Calculations on interstitial Y in orthorhombic YCuS2 (#62) with r2SCAN with HSE06 band edges yield an emission linewidth at room temperature for hole capture by the +2 charge state of 0.31 eV.

Calculations on interstitial Li in M-LiTa3O8 with r2SCAN with HSE06 band edges (remark: further charges may be stable) yield an emission linewidth at room temperature for hole capture by the 0 charge state of 0.58 eV.

Calculations on O vacancy in NaPO3NH3 (P63) with r2SCAN with HSE06 band edges (remark: further charges may be stable) yield a PL FWHM (300 K, electron capture, initial charge +1) of 1.00 eV.

With r2SCAN+rVV10 with HSE06 band edges, we obtain for Bi on F's site in Ca2BiF (P21/c) an emission linewidth at room temperature for hole capture by the -1 charge state of 0.37 eV.

Calculations on a S vacancy in trigonal AgAlS2 (#156) (site 1c at 2/3 1/3 0.26) with r2SCAN with HSE06 band edges (remark: further charges may be stable; The perfect crystal gains by a distortion that a defect or a carrier set off in another calculation, so it is probably unstable at 0 K, and these numbers are for the undistorted form) yield an emission linewidth at room temperature for hole capture by the 0 charge state of 0.41 eV.

With HSE, we obtain for Zn vacancy in Zn4SeS3 (P-43m) (remark: further charges may be stable) a PL FWHM (300 K, electron capture, initial charge -1) of 0.34 eV.

Calculations on substitutional Co on the Cd site in tetragonal Ag2CdO4 (#88) with r2SCAN with HSE06 band edges (remark: further charges may be stable) yield an emission linewidth at room temperature for hole capture by the 0 charge state of 0.26 eV.

Calculations on an Al-on-Hf antisite in orthorhombic Ca2Al2Hf2O9 (#60) with r2SCAN with HSE06 band edges yield a PL FWHM (300 K, electron capture, initial charge 0) of 0.75 eV.

Calculations on In on Si's site in Si2ON2 (Cmc21) with HSE (remark: further charges may be stable) yield a PL FWHM (300 K, electron capture, initial charge 0) of 0.76 eV.

Calculations on interstitial N in monoclinic Ca5Si2N6 (#12) with r2SCAN with HSE06 band edges (remark: further charges may be stable) yield a PL FWHM (300 K, electron capture, initial charge 0) of 0.68 eV.

With r2SCAN with HSE06 band edges, we obtain for substitutional As on the S site in tetragonal SrS3 (#113) (site 2c at 0 0.5 0.19) (remark: further charges may be stable) an emission linewidth at room temperature for hole capture by the -1 charge state of 0.38 eV.

With r2SCAN+rVV10 with HSE06 band edges, we obtain for substitutional Mg on the Tm site in rhombohedral CsTmS2 (#166) a PL FWHM (300 K, electron capture, initial charge 0) of 0.49 eV.

With r2SCAN+rVV10 with HSE06 band edges, we obtain for substitutional Cl on the O site in monoclinic S2I2O11 (#14) (site 4e at 0.08 0.67 0.68) an emission linewidth at room temperature for hole capture by the 0 charge state of 0.63 eV.

Calculations on Ti on Al's site in YAG (Y3Al5O12) (Ia-3d) (site 16a at 0 0 0) with DD-RSH-CAM yield an emission linewidth at room temperature for hole capture by the 0 charge state of 0.80 eV.

With r2SCAN with HSE06 band edges, we obtain for substitutional Al on the Si site in hexagonal SrSnSi3O9 (#188) (remark: further charges may be stable) a PL FWHM (300 K, electron capture, initial charge 0) of 0.75 eV.

With r2SCAN with HSE06 band edges, we obtain for substitutional Sn on the Bi site in monoclinic Bi6HfO8(PO4)2 (#5) (site 4c at 0.01 0 0.35) a PL FWHM (300 K, electron capture, initial charge 0) of 0.66 eV.